Simulation summary

With r²SCAN+U+rVV10, we obtain for FeSeF7 [C2] a density of 3.51 g/cm³ and an energy above competing phases of 10 meV/atom. Calculations on V4(BO4)(PO4) [F-43m] with r²SCAN+U yield a calculated least direct gap of 1.60 eV. With r²SCAN, we obtain for MnTh2CN2 [Immm] a density of 10.42 g/cm³, an energy above competing phases of -6 meV/atom, a cohesive energy of 6.58 eV/atom and a states at Fermi level of 0.10 per eV per atom. Calculations on ZrMo2O5 [P1] with r²SCAN yield a density of 6.34 g/cm³, an energy above competing phases of 101 meV/atom, a cohesive energy of 6.38 eV/atom and a states at Fermi level of 0.12 per eV per atom. Calculations on Ba2SrNb2As4 [Pmn2_1] with r²SCAN yield a volume of 29 Å³ per atom. With r²SCAN, we obtain for Ti2Fe2Ir2GaGe [P-4m2] a calculated band gap of 0.0 eV. With r²SCAN, we obtain for Ca2Fe3IrSi4(01-1) surface [P1] a surface energy of 1.5 J/m². With r²SCAN+U, we obtain for AgMn3F8 [P-1] a formation energy of -2.6 eV per atom. With r²SCAN+rVV10, we obtain for TaSe [P2_1/m] a density of 10.81 g/cm³, an energy above competing phases of 21 meV/atom, a cohesive energy of 6.25 eV/atom and a states at Fermi level of 0.21 per eV per atom. With r²SCAN+rVV10, we obtain for Sc3Se4 [I4_132] a volume of 23 Å³ per atom. Calculations on Ba4Tc3O12 [R-3m] (double counting: following, bands: r2scan, kelvin: 600) with r²SCAN+DMFT at 600 K yield a magnetic ions' share of the states at the poorer edge of the gap by DMFT, taken as 0 if there is no gap or a wide band sets it of 0.00 %. With r²SCAN+U+rVV10, we obtain for CrTiF8 [P2_1/c] a density of 3.49 g/cm³ and an energy above competing phases of 1 meV/atom.